Computed values

We ran DFT-PBEsol on tetragonal Ta3Ru2Al (space group P4/mmm) and found that its a-axis length is 2.970 Å, its unit-cell edge length c is 10.88 Å, its calculated density is 13.36 g/cm3 and its average distance from each atom to its closest neighbor is 2.734 Å. We ran DFT (r2SCAN) on trigonal SiGe (space group P-3m1) and found that its a-axis length is 3.907 Å, its unit-cell edge length c is 6.458 Å, its calculated density is 3.918 g/cm3, its average distance from each atom to its closest neighbor is 2.396 Å, its shortest Si nearest-neighbour distance is 2.379 Å and its longest Si bond length in the first coordination shell is 2.413 Å.